Calculated properties

The (010) surface of Ca2YAu3 (Cmmm) (15.2 Å film) was studied in DFT (PBEsol), where its work function equals 2.97 eV.

Within HISS, Sc6MnGa5(001) surface (Immm, orthorhombic) (13.9 Å thick layer) is found to have a work function of 4.05 eV.

Within HSE12s, Pd6CuAl2(100) surface (Fmmm, orthorhombic) (4.0 Å thick layer) is found to have a work function of 5.05 eV.

Within DFT (r2SCAN), ZrAuIn(11-20) surface (P63mc, hexagonal) (6.9 Å thick layer) is found to have a work function of 4.49 eV.

The (101) surface of Ta5Cu4Ge4 (I4/m) (3.4 Å film) was studied in hybrid DFT (HSE06), where its work function equals 4.26 eV.

AuSb(11-20) surface (R-3m, rhombohedral) (4.1 Å thick layer) was studied in DFT (r2SCAN), where its work function equals 4.65 eV.

Within DFT (r2SCAN), a neutral I vacancy in a sheet of CdI2 (36 atoms per supercell) is found to have a work function of 3.68 eV.

Within DFT (r2SCAN), MgSc2Co(110) surface (P4/mmm, tetragonal) (6.6 Å thick layer) is found to have a work function of 3.61 eV.